r²SCAN+rVV10 + harmonic transition-state theory on rescaled rev-vdW-DF2 geometries and vibrations predicts that migration of the C atom deeper into ZrSi2 at its Si-terminated (021) surface (in the c < a < b setting, C at 1.6 atoms/nm², going from its most stable surface site to its most stable site up to 2.58 Å beneath the surface) (remark: not checked against measurements) has a log₁₀[k(200 °C)/s⁻¹] of -7.0, a log₁₀[k(300 °C)/s⁻¹] of -3.5 and a log₁₀[k(400 °C)/s⁻¹] of -1.0.
r²SCAN+rVV10 + harmonic transition-state theory on rescaled rev-vdW-DF2 geometries and vibrations predicts that outward migration of nitrogen at the Rh(211) stepped surface (least strongly bound atom of the N adlayer (9.9 nm⁻², 7 per cell), from its lowest-energy site within 2.15 Å below the surface to its lowest-energy adsorption site, other adatoms remaining on the surface) (remark: not checked against measurements; the slab may have a lower magnetic state; a whole plane shifted sideways, so it may depend on the slab's size) has a log₁₀[k(200 °C)/s⁻¹] of 4.7, a log₁₀[k(300 °C)/s⁻¹] of 6.2 and a log₁₀[k(400 °C)/s⁻¹] of 7.2.
BEEF-vdW + harmonic transition-state theory on rescaled rev-vdW-DF2 geometries and vibrations gives C out-diffusion at the Mo(111) surface (1.9 C atoms/nm², from the lowest-energy site at a depth of 2.15–4.3 Å to the lowest-energy site within 2.15 Å below the surface) (remark: the same calculation in rev-vdW-DF2 missed its lab check) a log₁₀[k(200 °C)/s⁻¹] of -3.7, a log₁₀[k(300 °C)/s⁻¹] of -0.8 and a log₁₀[k(400 °C)/s⁻¹] of 1.3.
transition-state theory on r²SCAN-D4//PBE0-D3(BJ) with Lindemann falloff predicts that the gas-phase reaction CF2C(OH)CHC(CF3)OH → CF2CCHC(CF3)O + H2O (remark: the same calculation in ωB97M-V missed its lab check on main-group rates) has a log10(k/s⁻¹) at 300 °C and 100 Pa N2 of -1.7.
rev-vdW-DF2 + harmonic transition-state theory predicts that outward diffusion of H at the Si-terminated MnP-type RhSi(011) surface (axes b < a < c, the most weakly bound atom of an adsorbed layer of 10.1 H atoms/nm² (8 per cell), with the others left on the surface, from its most stable site up to 2.15 Å deep to that on the surface, no tunneling) (remark: not checked against measurements) has a log₁₀[k(200 °C)/s⁻¹] of 11.2, a log₁₀[k(300 °C)/s⁻¹] of 11.5 and a log₁₀[k(400 °C)/s⁻¹] of 11.8.
rev-vdW-DF2 + harmonic transition-state theory predicts that inward migration of oxygen at the Ni/Si-terminated (010) surface of NiSi (lattice parameters ordered b < a < c, most weakly bound atom from the O adlayer of 10.4 atoms nm⁻² (6 per cell), remaining adatoms untouched on the surface, moving from its lowest-energy surface site down to its lowest-energy site at 0–2.15 Å depth) (remark: not checked against measurements; a whole plane shifted sideways, so it may depend on the slab's size) has a log₁₀[k(200 °C)/s⁻¹] of -12.8, a log₁₀[k(300 °C)/s⁻¹] of -8.3 and a log₁₀[k(400 °C)/s⁻¹] of -5.1.
transition-state theory on r²SCAN+rVV10 gives the reaction W-O + HBr → W-Br + H-O of one molecule with one W-O bond in vitreous WO3 (one typical bond, r = 1.91 Å, θ(W–O–W) = 108°, nearest neighbors of attacked W: 5 O, of leaving O: 2 W) (remark: not checked against measurements; a learned potential made the glass; its cells are open ones, with large voids; the search is unsure in glasses with a metal; the attacked bond doesn't fully break; no tunnelling or back reaction) a log10 rate coefficient (s⁻¹, molecule already at the bond, 400 °C) of 7.0, a log10 of the reaction rate per bond in s⁻¹ at 400 °C, in equilibrium with the gas at 1 bar of 4.0, a log10 rate coefficient (s⁻¹, molecule already at the bond, 900 °C) of 9.4 and a log10 of the reaction rate per bond in s⁻¹ at 900 °C, in equilibrium with the gas at 1 bar of 4.8.
rev-vdW-DF2 + harmonic transition-state theory predicts that near-surface diffusion of atomic S into the Ti(0001) slab (1.9 S/nm², most stable surface site → most stable subsurface site within the top 2.15 Å) (remark: not checked against measurements; magnetic, but relaxed without spin; a whole plane shifted sideways, so it may depend on the slab's size; rough, as the saddle is mainly a motion of other atoms) has a log₁₀[k(200 °C)/s⁻¹] of -4.2, a log₁₀[k(300 °C)/s⁻¹] of -1.3 and a log₁₀[k(400 °C)/s⁻¹] of 0.7.
RPBE + harmonic transition-state theory on rescaled rev-vdW-DF2 geometries and vibrations predicts that diffusion of subsurface H toward the Al/Ru-terminated RuAl(110) surface (weakest-bound H, 10.5/nm² coverage (8 per cell), rest still adsorbed on the surface, transfer from the most stable site 0–2.15 Å deep up to the most stable surface site, no tunneling correction) (remark: not checked against measurements) has a log₁₀[k(200 °C)/s⁻¹] of 13.0, a log₁₀[k(300 °C)/s⁻¹] of 13.1 and a log₁₀[k(400 °C)/s⁻¹] of 13.1.
r²SCAN+rVV10 + harmonic transition-state theory on rescaled rev-vdW-DF2 geometries and vibrations predicts that diffusion of subsurface N toward the Si/Ti-terminated TiSi(210) surface (axes b < c < a, 1.0 N atoms/nm², from its most stable site 2.15 to 4.3 Å deep to that up to 2.15 Å deep) (remark: not checked against measurements) has a log₁₀[k(200 °C)/s⁻¹] of 4.3, a log₁₀[k(300 °C)/s⁻¹] of 5.8 and a log₁₀[k(400 °C)/s⁻¹] of 6.8.
rev-vdW-DF2 + harmonic transition-state theory predicts that H diffusion toward the bulk at the (111) face of Ni in its ferromagnetic state (most weakly bound H of a 14.7 atoms/nm² adlayer (7 per cell), others left on the surface, from its most stable site ≤2.15 Å deep to the most stable one 2.15–4.3 Å deep, no tunneling) (remark: not checked against measurements) has a log₁₀[k(200 °C)/s⁻¹] of 6.7, a log₁₀[k(300 °C)/s⁻¹] of 7.8 and a log₁₀[k(400 °C)/s⁻¹] of 8.6.
RPBE + harmonic transition-state theory on rescaled rev-vdW-DF2 geometries and vibrations predicts that inward diffusion of F at the Ir(111) surface (the most weakly bound atom of an adsorbed layer of 5.2 F atoms/nm² (3 per cell), with the others left on the surface, from its most stable site on the surface to that 2.15 to 4.3 Å deep) (remark: not checked against measurements; metastable, as a structure with another adatom moved lies lower; rough, as the saddle is mainly a motion of other atoms; the saddle leads to a state with a displaced host atom; the saddle leads to a state with another adatom moved) has a log₁₀[k(200 °C)/s⁻¹] of -58.3, a log₁₀[k(300 °C)/s⁻¹] of -46.0 and a log₁₀[k(400 °C)/s⁻¹] of -37.4.
transition-state theory on r²SCAN+rVV10 gives the reaction Si-Si + NH3 → Si-NH2 + H-Si of one molecule with one Si-Si bond in amorphous silicon nitride with excess silicon and 13 at.% incorporated H (SiN:H, simulated as Si52N56H16) (one bond of length 2.37 Å picked for a low product, attacked Si linked to 3 N and 1 Si, leaving Si linked to 3 N and 1 Si making 98°, 98° and 117° with the bond) (remark: not checked against measurements; the glass is a bond-switching model; other bonds change too; may be several orders of magnitude too high; includes the molecule's move from another atom, where it may react more easily; no tunnelling or back reaction) a log10 rate coefficient (s⁻¹, molecule already at the bond, 25 °C) of -15.5.
rev-vdW-DF2 + harmonic transition-state theory predicts that outward migration of oxygen at the Ru(10-15) stepped surface (least strongly bound atom of the O adlayer (4.9 nm⁻², 5 per cell), from its lowest-energy site within 2.15 Å below the surface to its lowest-energy adsorption site, other adatoms remaining on the surface) (remark: not checked against measurements) has a log₁₀[k(200 °C)/s⁻¹] of 12.2, a log₁₀[k(300 °C)/s⁻¹] of 12.3 and a log₁₀[k(400 °C)/s⁻¹] of 12.4.
BEEF-vdW + harmonic transition-state theory on rescaled rev-vdW-DF2 geometries and vibrations gives diffusion of subsurface N toward the Al-terminated Al3Ti(110) surface (θ_N = 5.7 nm⁻² (4 atoms/cell), least-bound atom, IS: lowest minimum at depth 2.15–5 Å, FS: lowest subsurface minimum at depth ≤ 2.15 Å, rest of the adlayer still adsorbed) (remark: not checked against measurements; a lower route may have been missed) a log₁₀[k(200 °C)/s⁻¹] of 4.4, a log₁₀[k(300 °C)/s⁻¹] of 5.9 and a log₁₀[k(400 °C)/s⁻¹] of 6.9.